At the r2SCAN+rVV10 level, one Y atom on free-standing monolayer 1H-WS2 with two neighbouring S vacancies in the upper face (where it lands from below) (remark: this method missed its lab check) shows a height above the mid-plane of the sheet of -3.18 angstrom. According to r2SCAN+rVV10, one Ga atom on free-standing monolayer h-BN with a Stone-Wales defect (at its deepest site) (remark: the atom heals the defect) has a height above the mid-plane of the sheet of 2.73 angstrom, a net Bader charge of Ga of 0.06 e, a Hirshfeld spin moment of Ga of 0.77 μB, a total magnetic moment of 1 μB, a shortest gallium–nitrogen distance of 2.72 angstrom and a shortest gallium–boron distance of 3.02 angstrom. According to r2SCAN+rVV10, one Ag atom on a free-standing octahedral (1T) SnS$_{2}$ monolayer missing one S atom from its upper face (adatom binding site reached from the lower side) (remark: this method missed its lab check) has a height above the mid-plane of the sheet of -2.48 angstrom. According to r2SCAN+rVV10, one W atom on a free-standing octahedral (1T) HfSe$_{2}$ monolayer missing one Se atom from its upper face (adatom binding site reached from the lower side) (remark: this method missed its lab check) has a height above the mid-plane of the sheet of -1.68 angstrom. According to r2SCAN+rVV10, one Ag atom on free-standing monolayer 1T-ZrS2 with one S vacancy in the upper face (at the transition state for passing through) has a height above the mid-plane of the sheet of -0.27 angstrom, a net Bader charge of Ag of -0.18 e, a Hirshfeld spin moment of Ag of 0.26 μB, a total magnetic moment of 1 μB, a shortest silver–sulfur distance of 2.49 angstrom and a shortest silver–zirconium distance of 2.62 angstrom. At the r2SCAN+rVV10 level, one Nb atom on free-standing monolayer 1H-MoS2 with O in place of one S of the upper face (where it lands from above) (remark: this method missed its lab check) shows a height above the mid-plane of the sheet of 2.18 angstrom. According to r2SCAN+rVV10, one Ta atom on a substrate-free GaS single layer with an isolated S vacancy in the uppermost S plane (adatom binding site reached from the lower side) (remark: this method missed its lab check) has a height above the mid-plane of the sheet of -3.96 angstrom. According to r2SCAN+rVV10, one Mg atom on free-standing monolayer InSe with one Se vacancy in the upper face (at the transition state for passing through) has a height above the mid-plane of the sheet of -0.42 angstrom, a net Bader charge of Mg of 1.57 e, a Hirshfeld spin moment of Mg of 0.00 μB, a total magnetic moment of 0 μB, a shortest magnesium–selenium distance of 2.69 angstrom and a shortest magnesium–indium distance of 2.70 angstrom. According to r2SCAN+rVV10, isolated Au atom on defective free-standing ML 1H-WS$_{2}$ (one V_S, upper S sublayer) (TS for passing through the sheet) has a height above the mid-plane of the sheet of -0.19 angstrom, a net Bader charge of Au of -0.42 e, a Hirshfeld spin moment of Au of 0.05 μB, a total magnetic moment of 1 μB, a shortest gold–sulfur distance of 2.41 angstrom and a shortest gold–tungsten distance of 2.44 angstrom. At the r2SCAN+rVV10 level, single Ag atom on free-standing ML 1H-WS$_{2}$ with an in-plane S divacancy, both vacancies in the top face at adjacent sites (TS for passing through the sheet) shows a height above the mid-plane of the sheet of -0.17 angstrom, a net Bader charge of Ag of -0.13 e, a Hirshfeld spin moment of Ag of 0.05 μB, a total magnetic moment of 1 μB, a shortest silver–sulfur distance of 2.38 angstrom and a shortest silver–tungsten distance of 2.42 angstrom. At the r2SCAN+rVV10 level, one Zn atom on a free-standing octahedral (1T) PtSe$_{2}$ monolayer missing one Se atom from its upper face (deposited from above, final relaxed position) (remark: this method missed its lab check) shows a height above the mid-plane of the sheet of 1.13 angstrom. At the r2SCAN+rVV10 level, one Zn atom on a substrate-free GaSe single layer with an isolated Se vacancy in the uppermost Se plane (at the preferred binding site) (remark: a lower state that displaces an atom of the sheet isn't counted) shows a height above the mid-plane of the sheet of -1.36 angstrom, a net Bader charge of Zn of 0.65 e, a Hirshfeld spin moment of Zn of 0.00 μB, a total magnetic moment of 0 μB, a shortest zinc–selenium distance of 2.41 angstrom and a shortest zinc–gallium distance of 2.54 angstrom. According to r2SCAN+rVV10, single Mg atom on free-standing monolayer 1H-WSe$_{2}$ with a single W vacancy (deposited from above, final relaxed position) (remark: this method missed its lab check) has a height above the mid-plane of the sheet of 0.00 angstrom. According to r2SCAN+rVV10, one In atom on a free-standing 1H-MoS$_{2}$ sheet with an O impurity on one S site of the upper surface (deposited from above, final relaxed position) (remark: this method missed its lab check) has a height above the mid-plane of the sheet of 3.28 angstrom. At the r2SCAN+rVV10 level, one Hf atom on a free-standing octahedral (1T) SnS$_{2}$ monolayer missing one S atom from its upper face (at the preferred binding site) (remark: a lower state that displaces an atom of the sheet isn't counted) shows a height above the mid-plane of the sheet of -0.11 angstrom, a net Bader charge of Hf of 2.09 e, a Hirshfeld spin moment of Hf of 0.00 μB, a total magnetic moment of 0 μB, a shortest hafnium–sulfur distance of 2.41 angstrom and a shortest hafnium–tin distance of 3.18 angstrom. According to r2SCAN+rVV10, one Pd atom on a free-standing octahedral (1T) HfSe$_{2}$ monolayer missing one Se atom from its upper face (deposited from above, final relaxed position) (remark: this method missed its lab check) has a height above the mid-plane of the sheet of 1.53 angstrom. At the r2SCAN+rVV10 level, one Au atom on free-standing monolayer GaSe with one Se vacancy in the upper face (where it lands from below) (remark: this method missed its lab check) shows a height above the mid-plane of the sheet of -4.27 angstrom. According to r2SCAN+rVV10, one Sb atom on a free-standing octahedral (1T) SnS$_{2}$ monolayer missing one S atom from its upper face (deposited from above, final relaxed position) (remark: this method missed its lab check) has a height above the mid-plane of the sheet of 2.03 angstrom. According to r2SCAN+rVV10, one Ru atom on free-standing monolayer h-BN with a Stone-Wales defect (where it lands from above) (remark: this method missed its lab check; the atom heals the defect) has a height above the mid-plane of the sheet of 1.80 angstrom. According to r2SCAN+rVV10, one Cd atom on free-standing monolayer 1T-PtSe2 with one Se vacancy in the upper face (where it lands from below) (remark: this method missed its lab check) has a height above the mid-plane of the sheet of -3.29 angstrom. At the r2SCAN+rVV10 level, one K atom on a free-standing 1H-WS$_{2}$ sheet with an O impurity on one S site of the upper surface (deposited from above, final relaxed position) (remark: this method missed its lab check) shows a height above the mid-plane of the sheet of 3.54 angstrom. According to r2SCAN+rVV10, one Ta atom on a substrate-free GaSe single layer with an isolated Se vacancy in the uppermost Se plane (deposited from above, final relaxed position) (remark: this method missed its lab check; the atom pulls one of the sheet's from its place) has a height above the mid-plane of the sheet of 2.69 angstrom. At the r2SCAN+rVV10 level, one Mo atom on free-standing monolayer 1H-WS2 with O in place of one S of the upper face (at its deepest site) (remark: a lower state that displaces an atom of the sheet isn't counted) shows a height above the mid-plane of the sheet of -1.56 angstrom, a net Bader charge of Mo of 0.97 e, a Hirshfeld spin moment of Mo of 0.00 μB, a total magnetic moment of 0 μB, a shortest molybdenum–tungsten distance of 2.21 angstrom and a shortest molybdenum–sulfur distance of 2.27 angstrom. At the r2SCAN+rVV10 level, one Al atom on a free-standing 1H-WS$_{2}$ sheet with an O impurity on one S site of the upper surface (TS for passing through the sheet) shows a height above the mid-plane of the sheet of -0.71 angstrom, a net Bader charge of Al of 2.27 e, a Hirshfeld spin moment of Al of 0.04 μB, a total magnetic moment of 1 μB, a shortest aluminum–oxygen distance of 1.90 angstrom and a shortest aluminum–sulfur distance of 2.11 angstrom. At the r2SCAN+rVV10 level, one Co atom on a free-standing octahedral (1T) HfS$_{2}$ monolayer missing one S atom from its upper face (deposited from above, final relaxed position) (remark: this method missed its lab check) shows a height above the mid-plane of the sheet of 1.79 angstrom. At the r2SCAN+rVV10 level, one Sn atom on a substrate-free GaSe single layer with an isolated Se vacancy in the uppermost Se plane (deposited from above, final relaxed position) (remark: this method missed its lab check) shows a height above the mid-plane of the sheet of 3.20 angstrom. At the r2SCAN+rVV10 level, one Hf atom on a free-standing 1H-WS$_{2}$ sheet with an O impurity on one S site of the upper surface (adatom binding site reached from the lower side) (remark: this method missed its lab check) shows a height above the mid-plane of the sheet of -2.63 angstrom. According to r2SCAN+rVV10, one Pb atom on free-standing monolayer 1H-WSe2 with one W vacancy (at the transition state for passing through) has a height above the mid-plane of the sheet of 1.72 angstrom, a net Bader charge of Pb of 0.90 e, a Hirshfeld spin moment of Pb of 0.04 μB, a total magnetic moment of 2 μB, a shortest lead–selenium distance of 2.58 angstrom and an energy penalty for distorting the sheet of 1.96 eV. At the r2SCAN+rVV10 level, single Pt atom on free-standing ML 1H-WSe$_{2}$ with an in-plane Se divacancy, both vacancies in the top face at adjacent sites (TS for passing through the sheet) (remark: the path crosses beside the opening) shows a height above the mid-plane of the sheet of -1.90 angstrom, a net Bader charge of Pt of -0.30 e, a Hirshfeld spin moment of Pt of 0.00 μB, a total magnetic moment of 0 μB, a shortest platinum–selenium distance of 2.31 angstrom and a shortest platinum–tungsten distance of 2.44 angstrom. According to r2SCAN+rVV10, isolated Rh atom on defective free-standing ML 1H-WS$_{2}$ (one V_S, upper S sublayer) (TS for passing through the sheet) has a height above the mid-plane of the sheet of -0.05 angstrom, a net Bader charge of Rh of -0.33 e, a Hirshfeld spin moment of Rh of 0.25 μB, a total magnetic moment of 1 μB, a shortest rhodium–tungsten distance of 2.24 angstrom and a shortest rhodium–sulfur distance of 2.33 angstrom. At the rev-vdW-DF2 level, isolated Pd atom on defective free-standing ML 1H-NbS$_{2}$ (one V_S, upper S sublayer) (adatom binding site reached from the lower side) (remark: the same calculation in r2SCAN+rVV10 missed its lab check) shows a height above the mid-plane of the sheet of -2.14 angstrom. At the rev-vdW-DF2 level, one Al atom on free-standing monolayer 1H-TaS2 with one S vacancy in the upper face (at the transition state for passing through) shows a height above the mid-plane of the sheet of -1.05 angstrom, a net Bader charge of Al of 1.95 e, a Hirshfeld spin moment of Al of 0.00 μB, a total magnetic moment of 0 μB, a shortest aluminum–sulfur distance of 2.28 angstrom and a shortest aluminum–tantalum distance of 2.64 angstrom.